Co2NiSi6 in Immm, orthorhombic, uniaxial [001] strain of +1.5%, laterally clamped | DFT-PBEsol | mean distance to the nearest neighbour: 2.308 Å | shortest distance from Ni to its first shell of neighbours: 2.321 Å | longest distance from Ni to its first shell of neighbours: 2.349 Å
IrCoNi2Al4 in Pmmm, orthorhombic | DFT-PBEsol | density of states within about 0.2 eV of the Fermi level: 0.448 states/eV per atom
Cd4S3Se in P3m1, trigonal | PET-MAD-S 1.6 (machine-learned potential) | bulk modulus: 57 GPa
CuGaSi in P-43m, cubic | revPBE | density of states within about 0.4 eV of the Fermi level: 0.275 states/eV per atom
In3GaBi4 in P-43m, cubic | DFT-PBEsol | volume: 36.4 Å³/atom
Cr3WMo2N6 in Cm, monoclinic | SevenNet-l3i5 (machine-learned potential) (remark: without LO-TO splitting) | highest zone-center phonon frequency: 660 cm-1
Pb4Sn2S4TeSe in Amm2, orthorhombic, biaxial ε∥ = +1%, (001) plane | DFT-PBE | longest distance from Se to its first shell of neighbours: 3.121 Å | strain normal to the (001) plane: -1.255 %
Hf2ZrNbO8 in Cmmm, orthorhombic | DFT-PBEsol | calculated band gap: 0.00 eV